Simulation summary

a-InGaZnO4 obtained at a quenching rate of 270 K ps⁻¹, nearest metal to an H on metal at interstitial H (charge -1) by r²SCAN ΔSCF (remark: not checked against measurements; a learned potential made the glass; without the cell's charged background, about 0.2 eV higher per unit of positive charge; some sites aren't minima in HSE06; some sites include a lasting rearrangement of the glass; most sites probably have a lower form) → average Zn 2p binding energy shift for 14 sites occupied by Zn, with respect to the Zn average in the defect-free film 0.03 eV, minimum Zn 2p core-level shift (CLS) across 14 Zn sites, referenced to the mean Zn binding energy in the defect-free film -0.68 eV, ΔBE(Zn 2p) relative to the Zn mean in the defect-free film (max of 14 Zn sites) 0.60 eV, ΔBE(Zn 2p) vs. the defect-free film's Zn mean, avg. of the 9 sites bonded to 3 O + 1 H -0.05 eV, ΔBE(Zn 2p) vs. the defect-free film's Zn mean, avg. of the 4 sites bonded to 4 O + 1 H 0.12 eV
amorphous oxide with a metal composition of In:Ga:Zn = 2:1:1, Zn atom (neighbours O at 1.93, 1.94, 1.95 and 1.99 Å; nearest metal Zn at 2.73 Å), melt-quench model no. 1, without defects by HSE06 ΔSCF on r²SCAN geometries (remark: not checked against measurements; a learned potential made the glass) → Zn 2p binding energy relative to the average for zinc in the defect-free film -0.35 eV
amorphous In-Zn-O with In:Zn = 1:3, Zn atom (with a share of the trapped electrons; neighbours O at 1.98, 2.01 and 2.01 Å; nearest metal Zn at 2.45 Å; 2.57 Å from the defect) at interstitial H (charge -1; as a hydroxyl; nearest metals Zn at 2.3 Å, Zn at 2.5 Å, Zn at 2.6 Å, In at 2.7 Å and Zn at 3.0 Å) by LAK ΔSCF on r²SCAN geometries (remark: not checked against measurements; a learned potential made the glass; it may ionize in a larger cell; metals trap two of the electrons, and in HSE06 such forms are almost never as stable as charge +1; without the cell's charged background, about 0.2 eV higher per unit of positive charge) → Zn 2p binding energy relative to the average for zinc in the defect-free film -0.75 eV
amorphous oxide with a metal composition of In:Ga:Zn = 1:1:4, Zn atom (neighbours O at 1.94, 1.96 and 2.09 Å; H at 1.75 Å; nearest metal In at 3.02 Å; 1.75 Å from the defect) at an O vacancy holding one H (charge +1; as H on metal; the missing O was bonded to 1 In and 2 Zn; nearest metals Zn at 1.8 Å, In at 2.0 Å, Zn at 3.0 Å, Zn at 3.1 Å and Ga at 3.1 Å) by LAK ΔSCF on r²SCAN geometries (remark: not checked against measurements; a learned potential made the glass; without the cell's charged background, about 0.2 eV higher per unit of positive charge) → Zn 2p binding energy relative to the average for zinc in the defect-free film 0.32 eV